| Compound | Symmetry | Case | Functional | Remark | Result |
|---|---|---|---|---|---|
| MoSe3 | Cmcm | - | rVV10 | - | volume 25.4 Å3/atom |
| Lu4Zr3O12 | P-1 | neutral zirconium on the lutetium site (site 1 of 2), 38-atom cell, from the pure elements | r2SCAN+D3(BJ)-ATM | doubtful: it includes the strain energy of another functional's geometry | ΔEf 2.10 eV |